optB88-vdW on rev-vdW-DF2 geometries gives an ordered monolayer of the thiol C11H22S (R-SH → RS* + ½ H2, R = undec-10-enyl) on adsorbate-free RuAl(110) (5.32 molecules per nm², 2 per cell) (remark: this kind of calculation missed its lab check; r2SCAN+rVV10's magnetism here may be an artefact; such changes were mostly too negative; noisy by about 0.05 eV) a change in work function on coating of -1.05 eV.
optB88-vdW on rev-vdW-DF2 geometries gives an ordered monolayer of the carboxylic acid C13H10O2 (R-COOH → RCOO* + ½ H2, R = biphenyl-4-yl) on clean Ta(110) single-crystal surface (3.72 molecules per nm², 2 per cell) (remark: this kind of calculation missed its lab check; such changes were mostly too negative; noisy by about 0.05 eV; a carboxylate has bent over, and binds through its carbon too) a change in work function on coating of -1.22 eV.
rev-vdW-DF2 predicts that an ordered monolayer of the carboxylic acid C19H38O2 (R-COOH → RCOO* + ½ H2, R = octadecyl) on bare (001) face of tetragonal W2N adopting the β-Mo2N structure (3.64 molecules per nm², 2 per cell) (remark: this kind of calculation missed its lab check; such changes were mostly too negative) has a change in work function on coating of -1.25 eV.
optB88-vdW on rev-vdW-DF2 geometries gives an ordered monolayer of the carboxylic acid C7HF5O2 (R-COOH → RCOO* + ½ H2, R = pentafluorophenyl) on bare Ag(111) (3.47 molecules per nm², 2 per cell) (remark: this kind of calculation missed its lab check; such changes were mostly too negative; noisy by about 0.05 eV) a change in work function on coating of 1.16 eV.
optB88-vdW on rev-vdW-DF2 geometries predicts that an ordered monolayer of the amine C10H6F17N (R-NH2 → RNH2*, R = 1H,1H,2H,2H-perfluorodecyl) on clean Pt(111) single-crystal surface (3 molecules per nm², 1 per cell) (remark: this kind of calculation missed its lab check; such changes were mostly too negative; noisy by about 0.05 eV) has a change in work function on coating of -1.32 eV.
rev-vdW-DF2 predicts that an ordered monolayer of the thiol C8H18S (R-SH → RS* + H*, R = octyl, H* on a surface anion) on bare tetragonal SrTiO3(001), TiO2-ended (4.95 molecules per nm², 3 per cell) (remark: this kind of calculation missed its lab check; such changes were mostly too negative; protons moved, so the layer isn't quite the equation's product) has a change in work function on coating (the step in the vacuum level, with no band bending) of -0.28 eV.
BEEF-vdW on rev-vdW-DF2 geometries gives an ordered monolayer of the carboxylic acid C11H5F17O2 (R-COOH → RCOO* + ½ H2, R = 1H,1H,2H,2H-perfluorodecyl) on bare WC(0001), ending in W (2.73 molecules per nm², 1 per cell) (remark: this kind of calculation missed its lab check; such changes were mostly too negative; a carboxylate has bent over, and binds through its carbon too) a change in work function on coating of 0.04 eV.
r2SCAN+rVV10 on rev-vdW-DF2 geometries predicts that an ordered monolayer of the carboxylic acid C13H26O2 (R-COOH → RCOO* + H*, R = dodecyl, H* on a surface anion) on pristine (0001) surface of hexagonal La2O3 (3.74 molecules per nm², 2 per cell) (remark: this kind of calculation missed its lab check; such changes were mostly too negative; includes a rearrangement of the surface) has a change in work function on coating (the step in the vacuum level, with no band bending) of -0.94 eV.
rev-vdW-DF2 predicts that an ordered monolayer of the phosphonic acid C11H23O3P (R-PO(OH)2 → RPO3H* + ½ H2, R = undec-10-enyl) on clean Au(111) single-crystal surface (3.43 molecules per nm², 1 per cell) (remark: this kind of calculation missed its lab check; such changes were mostly too negative; without the herringbone reconstruction) has a change in work function on coating of -0.65 eV.
rev-vdW-DF2 predicts that an ordered monolayer of the thiol C4H10S (R-SH → RS* + ½ H2, R = butyl) on bare ZrN(100) (3.18 molecules per nm², 1 per cell) (remark: this kind of calculation missed its lab check; such changes were mostly too negative) has a change in work function on coating of 0.76 eV.
BEEF-vdW on rev-vdW-DF2 geometries predicts that an ordered monolayer of the carboxylic acid C9H18O2 (R-COOH → RCOO* + ½ H2, R = octyl) on clean Re(0001) single-crystal surface (4.36 molecules per nm², 2 per cell) (remark: this kind of calculation missed its lab check; such changes were mostly too negative) has a change in work function on coating of -1.68 eV.
r2SCAN+rVV10 on rev-vdW-DF2 geometries gives an ordered monolayer of the thiol C6HF5S (R-SH → RS* + H*, R = pentafluorophenyl, H* on a surface anion) on bare rutile TiO2(110) (3.49 molecules per nm², 2 per cell) (remark: this kind of calculation missed its lab check; sensitive to the slab's thickness; such changes were mostly too negative; not every molecule is bonded to the surface; protons moved, so the layer isn't quite the equation's product) a change in work function on coating (the step in the vacuum level, with no band bending) of 0.70 eV.
rev-vdW-DF2 predicts that an ordered monolayer of the thiol C8H18S (R-SH → RS* + ½ H2, R = octyl) on clean β-Mo2N(001) (3.69 molecules per nm², 2 per cell) (remark: this kind of calculation missed its lab check; r2SCAN+rVV10's magnetism here may be an artefact; such changes were mostly too negative) has a change in work function on coating of -0.99 eV.
optB88-vdW on rev-vdW-DF2 geometries gives an ordered monolayer of the alkene C14H25F3 (Ge-H* + R-CH=CH2 → Ge-CH2CH2R*, R = 12,12,12-trifluorododecyl) on H:Ge(100)-(2×1) with one Ge–H bond per dimer atom (3.13 molecules per nm², 2 per cell) (remark: this kind of calculation missed its lab check; such changes were mostly too negative) a change in work function on coating (the step in the vacuum level, with no band bending) of 0.36 eV.
optB88-vdW on rev-vdW-DF2 geometries predicts that an ordered monolayer of the carboxylic acid C11H5F17O2 (R-COOH → RCOO* + ½ H2, R = 1H,1H,2H,2H-perfluorodecyl) on clean Ir(111) single-crystal surface (2.24 molecules per nm², 1 per cell) (remark: this kind of calculation missed its lab check; such changes were mostly too negative; noisy by about 0.05 eV) has a change in work function on coating of -1.00 eV.
rev-vdW-DF2 gives an ordered monolayer of the thiol C12H23F3S (R-SH → RS* + ½ H2, R = 12,12,12-trifluorododecyl) on clean Rh(111) single-crystal surface (4.02 molecules per nm², 1 per cell) (remark: this kind of calculation missed its lab check; such changes were mostly too negative) a change in work function on coating of -0.40 eV.
optB88-vdW on rev-vdW-DF2 geometries predicts that an ordered monolayer of the sulfonic acid C4H10O3S (R-SO3H → RSO3* + ½ H2, R = butyl) on clean Cu(100) single-crystal surface (3.94 molecules per nm², 1 per cell) (remark: this kind of calculation missed its lab check; such changes were mostly too negative; noisy by about 0.05 eV) has a change in work function on coating of -1.95 eV.
rev-vdW-DF2 gives an ordered monolayer of the sulfonic acid C6H6O3S (R-SO3H → RSO3* + ½ H2, R = phenyl) on clean Al(111) single-crystal surface (4.84 molecules per nm², 2 per cell) (remark: this kind of calculation missed its lab check; such changes were mostly too negative; a thicker slab binds a little more weakly) a change in work function on coating of -2.00 eV.
BEEF-vdW on rev-vdW-DF2 geometries predicts that an ordered monolayer of the sulfonic acid C18H38O3S (R-SO3H → RSO3* + H*, R = octadecyl, H* on a surface anion) on unpassivated (10-10) face of wurtzite ZnO (2.39 molecules per nm², 2 per cell) (remark: this kind of calculation missed its lab check; such changes were mostly too negative) has a change in work function on coating (the step in the vacuum level, with no band bending) of -0.17 eV.
optB88-vdW on rev-vdW-DF2 geometries predicts that an ordered monolayer of the carboxylic acid C9H18O2 (R-COOH → RCOO* + H*, R = octyl, H* on a surface anion) on adsorbate-free RuO2(110) (2.55 molecules per nm², 1 per cell) (remark: this kind of calculation missed its lab check; r2SCAN+rVV10's magnetism here may be an artefact; such changes were mostly too negative; noisy by about 0.05 eV; without spin, though the layer may be magnetic) has a change in work function on coating of -1.05 eV.
rev-vdW-DF2 gives an ordered monolayer of the aminosilane C22H49NSi (O-H* + R-SiMe2(NMe2) → O-SiMe2R* + HNMe2, R = octadecyl) on hydroxylated rutile SnO2(110), with 4.7 terminal OH and 4.7 bridging OH per nm² (3.11 molecules per nm², 2 per cell) (remark: this kind of calculation missed its lab check; sensitive to the slab's thickness; such changes were mostly too negative) a change in work function on coating (the step in the vacuum level, with no band bending) of -0.46 eV.
optB88-vdW on rev-vdW-DF2 geometries predicts that an ordered monolayer of the sulfonic acid C12H26O3S (R-SO3H → RSO3* + H*, R = dodecyl, H* on a surface anion) on bare MgO(100) (3.25 molecules per nm², 2 per cell) (remark: this kind of calculation missed its lab check; such changes were mostly too negative) has a change in work function on coating (the step in the vacuum level, with no band bending) of 1.33 eV.
rev-vdW-DF2 gives an ordered monolayer of the thiol C7H8S (R-SH → RS* + H*, R = benzyl, H* on a surface anion) on adsorbate-free α-Al2O3(0001) (3.41 molecules per nm², 2 per cell) (remark: this kind of calculation missed its lab check; such changes were mostly too negative) a change in work function on coating (the step in the vacuum level, with no band bending) of -0.09 eV.
optB88-vdW on rev-vdW-DF2 geometries predicts that an ordered monolayer of the sulfonic acid C6H6O3S (R-SO3H → RSO3* + H*, R = phenyl, H* on a surface anion) on bare GaN(10-10) (3.04 molecules per nm², 1 per cell) (remark: this kind of calculation missed its lab check; such changes were mostly too negative) has a change in work function on coating (the step in the vacuum level, with no band bending) of -1.23 eV.
BEEF-vdW on rev-vdW-DF2 geometries gives an ordered monolayer of the carboxylic acid C5H10O2 (R-COOH → RCOO* + ½ H2, R = butyl) on clean Ru(10-10) single-crystal surface (4.36 molecules per nm², 1 per cell) (remark: this kind of calculation missed its lab check; such changes were mostly too negative) a change in work function on coating of -1.26 eV.
rev-vdW-DF2 predicts that an ordered monolayer of the amine C18H39N (R-NH2 → RNH2*, R = octadecyl) on adsorbate-free NiAl(110) (3.46 molecules per nm², 2 per cell) (remark: this kind of calculation missed its lab check; such changes were mostly too negative) has a change in work function on coating of -2.47 eV.
optB88-vdW on rev-vdW-DF2 geometries gives an ordered monolayer of the aminosilane C10H17NSi (O-H* + R-SiMe2(NMe2) → O-SiMe2R* + HNMe2, R = phenyl) on Si(111), with one OH on each top Si atom (2.23 molecules per nm², 2 per cell) (remark: this kind of calculation missed its lab check; such changes were mostly too negative) a change in work function on coating (the step in the vacuum level, with no band bending) of -0.33 eV.
BEEF-vdW on rev-vdW-DF2 geometries gives an ordered monolayer of the phosphonic acid C6H7O3P (R-PO(OH)2 → RPO3H* + H*, R = phenyl, H* on a surface anion) on adsorbate-free AlN(10-10) (2.59 molecules per nm², 2 per cell) (remark: this kind of calculation missed its lab check; such changes were mostly too negative; protons moved, so the layer isn't quite the equation's product) a change in work function on coating (the step in the vacuum level, with no band bending) of 0.74 eV.
rev-vdW-DF2 predicts that an ordered monolayer of the thiol C12H26S (R-SH → RS* + ½ H2, R = dodecyl) on bare Co(0001) (5.44 molecules per nm², 2 per cell) (remark: this kind of calculation missed its lab check; such changes were mostly too negative) has a change in work function on coating of -1.77 eV.
rev-vdW-DF2 predicts that an ordered monolayer of the thiol C4H10S (R-SH → RS* + H*, R = butyl, H* on a surface anion) on clean β-Ga2O3(010) (2.91 molecules per nm², 2 per cell) (remark: this kind of calculation missed its lab check; such changes were mostly too negative) has a change in work function on coating (the step in the vacuum level, with no band bending) of -1.14 eV.
optB88-vdW on rev-vdW-DF2 geometries predicts that an ordered monolayer of the phosphonic acid C8H19O3P (R-PO(OH)2 → RPO3H* + ½ H2, R = octyl) on bare CoSi2(111), ending in a Si-Co-Si trilayer (3.28 molecules per nm², 2 per cell) (remark: this kind of calculation missed its lab check; such changes were mostly too negative; noisy by about 0.05 eV; includes a rearrangement of the surface) has a change in work function on coating of -2.32 eV.
r2SCAN+rVV10 on rev-vdW-DF2 geometries gives an ordered monolayer of the phosphonic acid C18H39O3P (R-PO(OH)2 → RPO3H* + ½ H2, R = octadecyl) on clean Pd(111) single-crystal surface (3.81 molecules per nm², 1 per cell) (remark: this kind of calculation missed its lab check; r2SCAN+rVV10's magnetism here may be an artefact; such changes were mostly too negative) a change in work function on coating of -1.10 eV.